First-principles data

| crystal | symmetry | case | method | remark | result |
|---|---|---|---|---|---|
| aqueous cleavage of the Si-Si bond of SiH3-SiH3 (a cluster model of silicon) by water (helped by HF) | - | 1 M etchant, +3 explicit H2O, direct reaction, no adduct formed | ωB97M-V/C-PCM//B3LYP-D4 | this method missed its lab check | Gibbs free energy of activation ΔG‡ at 25 °C for the greatest climb from the reactants or any previously reached minimum 147.5 kJ mol⁻¹; base-10 logarithm of the per-bond Eyring rate in s⁻¹ at 25 °C and an etchant concentration of 1 mol L⁻¹ -13.0 |
| wurtzite AlN | P63mc | As on Al's site, in its lowest form at each charge | DFT (r2SCAN) | not checked against measurements | relaxation volume ΔV_rel of the -2 charge state, Fermi energy at the valence band edge 14.3 Å3; relaxation volume in charge state -2 with the Fermi level at the conduction band minimum 0.8 Å3; dE_f/dε_∥ ((001) biaxial strain, tension positive, charge state -2, EF = E_VBM) -395 meV/%; dE_f/dε for uniaxial stress ∥ [100] (ε > 0 in tension, q = -2, EF = E_VBM, min. over orientations) -160 meV/%; max ∂E_form/∂ε for [100] uniaxial stress, tension positive, maximum taken over orientations, charge state q = -2, εF = VBM -103 meV/% |
| Pca2₁ ZrO₂ with Ge on 12.5% of the cation sites, clustered on neighbouring sites | - | fully relaxed Zr₂₈Ge₄O₆₄ supercell | DFT-PBEsol | not checked against measurements | direction-averaged optical permittivity 5.42 |
| amorphous In-Ga-Zn oxide (In:Ga:Zn = 1:3:2) | - | In atom (bonded to 5 O at 2.08 to 2.30 Å), defect-free, quenched sample 5 | HSE06 on r²SCAN geometries | such values missed their lab check, which had only other elements; a learned potential made the glass; the sign means little, as η is near 1 | ¹¹⁵In C_Q -286 MHz |
| wurtzite InN | - | As substitutional on N (As_{N}), at chemical potentials of -0.78 eV (As) and -0.2 eV (N) with respect to the elemental reference phases | r²SCAN with HSE06 band edges | an unsure finite-size correction; not checked against measurements | defect formation energy of the +2 charge state for EF at the valence band edge 1.74 eV; defect formation energy of the 0 charge state for EF at the valence band edge 1.83 eV |
| reaction Rh(EtCp)(cod)* + O* → Rh(cyclo[CCH2CH2CHCHCH2CH2CH])(EtCp)* + OH* on Rh(211) | - | cod: 1,5-cyclooctadiene | rev-vdW-DF2 | the barrier may be far too high, as the path may not begin at the reactant's lowest pose | d(C–H) at the transition state for the bond being cleaved 1.30 Å; TS H···O distance (bond formation) 1.34 Å; magnitude of the TS imaginary frequency with the slab atoms held fixed 1246 cm-1; Bader charge on the adsorbate in the transition state (net) -0.82 e; ΔE_ZPE‡ for the forward reaction -0.18 eV |
| otherwise H-saturated Si(001)-2×1 with in-plane strain ε∥ = +1.5% | - | reaction Cl* + H* → HCl(g) (recombinative desorption) at the two atoms of one dimer (Si-Cl and Si-H), 2.44 nm² simulation cell | HSE06-D3(BJ)//r²SCAN+rVV10 with a CCSD(T) cluster correction | r2SCAN+rVV10 missed its lab check on barriers; a bare dimer is flat rather than buckled in some state; no saddle was found; on this stretched face a flat dimer may be lower | forward reaction barrier, Ea,fwd 2.95 eV |
| amorphous indium gallium zinc oxide with an atomic ratio of In:Ga:Zn = 2:2:1 | - | Zn atom (bonded to 4 O at 1.96 to 2.06 Å), no defects, quench #2 | r²SCAN with semicore states | such values missed their lab check; a learned potential made the glass | ⁶⁷Zn C_Q 12.9 MHz |
| MoO₂* dissociation to MoO* + O* at the (111) surface of molybdenum | - | - | r²SCAN+rVV10//rev-vdW-DF2 | this method puts whole depositions too far uphill | reaction energy E_rxn, non-interacting separate adsorbates 0.54 eV |
| Si dangling bond (backed by three O) with added S near the interface of SiO2 on Si(001) | - | depth in a-SiO₂ = 3.1 Å, relative to interface 1 | HISS | one site in one model; the site was built around H, so may be tight; a lower structure may be missing; not checked against measurements | passivation reaction energy (negative if exothermic) exchanging atoms with orthorhombic S8 (Fermi level at mid-gap of Si) -1.53 eV; passivation reaction energy (negative if exothermic) from H2S, releasing H2 (Fermi level at mid-gap of Si) -1.03 eV |
| amorphous indium gallium zinc oxide with an atomic ratio of In:Ga:Zn = 1:2:1 | - | O atom (bonded to 2 In and 1 Ga at 1.81 to 2.11 Å), no defects, quench #4 | r²SCAN with semicore states | such values missed their lab check; a learned potential made the glass | oxygen-17 quadrupolar coupling C_Q 4.53 MHz |
| clean (110)-oriented RuAl surface | - | surface Ru atom (bonded to 6 Al and 4 Ru, and to Br of the adsorbate; 0.1 Å above the adsorbate-free surface's top heavy atom; one of 2 alike) beside intact adsorbed SiBr4, adsorbed at a surface density of 1.00 × 10¹⁴ per cm² | r²SCAN ΔSCF on r²SCAN+rVV10 geometries | its lab check passed, but had no case like this; its calibration, in a metal, may not carry over; at best metastable, as a reacted form is lower | Ru 3d5/2 core-level binding energy (CLBE, Fermi-level reference, aligned to one measured peak) 278.68 eV |